| Formula | Space group | Case | Theory | Computed VBM–CBM gap [eV] |
|---|---|---|---|---|
| Mo3Ag | Cmmm | - | vdW-DF-cx | 0.00 |
| cubic Mg4SSe3 | Pm-3m | +1.6% strain applied along the [110] axis | DSH | 2.96 |
| In4PAs2Sb | P-4m2 | - | MS1 | 0.00 |
| rhombohedral Sr4MgTe5 | R-3m | same cell size and shape as Ca4MgTe5 | HSE06 | 2.01 |
| rhombohedral NiPtF6 | R-3 | -0.75% (10-10) biaxial strain | PBEsol+U | 2.18 |
| monoclinic hafnium molybdate | C2/c | -1.5% strain applied along the [100] axis | HSE06 | 4.45 |
| Y3GaN | Pm-3m | +0.8% uniaxial strain along [001] | r2SCAN-L | 0.00 |
| rhombohedral CaBi2HfO6 | R3 | (0001) plane strained biaxially by -3.6%, remaining dimensions unchanged | MN15 | 5.86 |